DFT results

Within RPBE ΔSCF on r2SCAN+rVV10 geometries, a surface Ru atom (bonded to 9 Ru, and to N of the adsorbate; 1.1 Å below the adsorbate-free surface's top heavy atom; one of 2 alike) beside reacted Sn(NMe2)4 (split into C6H18N3Sn (on Ru) and C2H6N (on Ru)) on (2×2)-O/Ru(0001) (0.25 ML, hcp hollow) (surface coverage 0.99 nm⁻²) (remark: its lab check passed, but had no case like this; other products may be lower) is found to have a Ru 3d5/2 binding energy (referenced to the Fermi level, calibrated to one measured line) of 279.72 eV and a Ru 3d5/2 binding energy shift relative to the substrate peak of -0.27 eV.
A surface Ru atom (bonded to 6 Al and 4 Ru, and to F of the adsorbate; level with the adsorbate-free surface's top heavy atom) beside reacted HF (split into F (on Al and Ru) and H (on Ru)) on clean (110)-oriented RuAl surface (surface coverage 1.00 nm⁻²) was studied in PBEsol ΔSCF on r2SCAN+rVV10 geometries (remark: its lab check passed, but had no case like this; its calibration, in a metal, may not carry over; other products may be lower), where its Ru 3d5/2 binding energy (referenced to the Fermi level, calibrated to one measured line) equals 278.55 eV.